Formula  Case  Functional  Remark  Result
amorphous InGaZnO4 of low density (5.53 g/cm³)  Zn atom (with a share of the trapped electrons; neighbours O at 1.94, 2.04 and 2.42 Å; nearest metal Ga at 2.49 Å; 1.68 Å from the defect) at an O vacancy (charge 0; the missing O was bonded to 1 Ga and 2 Zn; nearest metals Zn at 1.7 Å, Ga at 1.9 Å, Zn at 2.5 Å, Zn at 3.3 Å and Ga at 3.8 Å)  LAK on r2SCAN geometries  such values missed their lab check; a learned potential made the glass; it may ionize in a larger cell  ⁶⁷Zn C_Q 42.9 MHz; quadrupole asymmetry parameter η 0.32
amorphous Ga-Zn-O with Ga:Zn = 1:5  Zn atom (bonded to 4 O; 3.88 Å from the defect) at interstitial H (charge -1; as H on metal; nearest metals Zn at 1.6 Å, Zn at 2.7 Å, Zn at 2.8 Å, Zn at 3.0 Å and Zn at 3.2 Å)  LAK on r2SCAN geometries  such values missed their lab check; a learned potential made the glass; usually not the lowest form at this charge; includes a lasting rearrangement of the glass  ⁶⁷Zn C_Q 15.7 MHz
amorphous In-Zn-O with In:Zn = 1:3  Zn atom (bonded to 4 O; 3.73 Å from the defect) at an O vacancy (charge 0; the missing O was bonded to 1 In and 3 Zn; nearest metals In at 1.7 Å, Zn at 1.8 Å, Zn at 1.9 Å, Zn at 2.3 Å and Zn at 3.4 Å)  LAK on r2SCAN geometries  such values missed their lab check; a learned potential made the glass  ⁶⁷Zn C_Q 29.7 MHz
amorphous In-Zn oxide (In:Zn = 1:2)  Zn atom (bonded to 3 O at 1.84 to 1.92 Å), defect-free, quenched sample 1  r2SCAN meta-GGA  such values missed their lab check; a learned potential made the glass  ⁶⁷Zn C_Q 58.0 MHz; quadrupole asymmetry parameter η 0.20
amorphous In-Ga-Zn oxide (In:Ga:Zn = 1:3:6)  Zn atom (bonded to 4 O; 3.90 Å from the defect) at an O vacancy (charge +2; the missing O was bonded to 1 Ga and 3 Zn; nearest metals Ga at 2.1 Å, Zn at 2.4 Å, Zn at 2.4 Å, Zn at 2.6 Å and Zn at 2.9 Å)  r2SCAN meta-GGA  such values missed their lab check; a learned potential made the glass; includes a lasting rearrangement of the glass  ⁶⁷Zn C_Q -32.5 MHz; quadrupole asymmetry parameter η 0.78
a-In–Ga–Zn–O with cation ratio In:Ga:Zn = 1:1:2  Zn atom (bonded to 3 O; to 4 O without the defect; 3.72 Å from the defect) at an O vacancy holding one H (charge -1; as H on metal; the missing O was bonded to 3 In and 1 Zn; nearest metals Zn at 1.9 Å, In at 2.2 Å, In at 2.6 Å, In at 3.1 Å and Zn at 3.7 Å)  HSE06 on r2SCAN geometries  such values missed their lab check; a learned potential made the glass; metals trap two of the electrons, and in HSE06 such forms are almost never as stable as charge +1; includes a lasting rearrangement of the glass  ⁶⁷Zn C_Q 43.0 MHz
amorphous Ga-Zn-O with Ga:Zn = 1:2  Zn atom (bonded to 4 O; 2.82 Å from the defect) at interstitial H (charge -1; as a hydroxyl; nearest metals Zn at 2.5 Å, Zn at 2.7 Å, Zn at 2.8 Å, Ga at 2.9 Å and Ga at 3.0 Å)  HSE06 on r2SCAN geometries  such values missed their lab check; a learned potential made the glass; it may ionize in a larger cell; metals trap two of the electrons, and in HSE06 such forms are almost never as stable as charge +1  ⁶⁷Zn C_Q -26.8 MHz
a-In–Ga–Zn–O with cation ratio In:Ga:Zn = 1:3:2  Zn atom (bonded to 4 O; to 5 O without the defect; 2.53 Å from the defect) at an O vacancy (charge 0; the missing O was bonded to 2 In, 1 Ga and 1 Zn; nearest metals In at 1.8 Å, In at 1.9 Å, Ga at 2.2 Å, Zn at 2.5 Å and Ga at 3.6 Å)  HSE06 on r2SCAN geometries  such values missed their lab check; a learned potential made the glass  ⁶⁷Zn C_Q 18.1 MHz
a-In–Ga–Zn–O with cation ratio In:Ga:Zn = 1:2:1  Zn atom (bonded to 4 O; 3.67 Å from the defect) at interstitial H (charge -1; as H on metal; nearest metals Zn at 1.6 Å, In at 2.2 Å, Ga at 2.2 Å, Ga at 3.3 Å and Zn at 3.6 Å)  LAK on r2SCAN geometries  such values missed their lab check; a learned potential made the glass; usually not the lowest form at this charge; includes a lasting rearrangement of the glass  ⁶⁷Zn C_Q 27.7 MHz